Simulation summary

a single Au adatom on β-Si3N4(10-10) with 4.5 NH2 and 4.5 NH per nm² (unreacted with the surface) was studied in r²SCAN+rVV10 (remark: this method missed its lab check; may include a change of the surface itself), where its binding energy against the free atom (positive if bound) equals 1.38 eV.
Within rev-vdW-DF2, an isolated In adatom on single-layer MoTe2 (unreacted with the surface) (remark: the same calculation in r2SCAN+rVV10 missed its lab check) is found to have a binding energy against the free atom (positive if bound) of 1.18 eV.
Sb_1 on clean TiC(100) (unreacted with the surface) was studied in RPBE (remark: the same calculation in r2SCAN+rVV10 missed its lab check), where its binding energy against the free atom (positive if bound) equals 2.02 eV.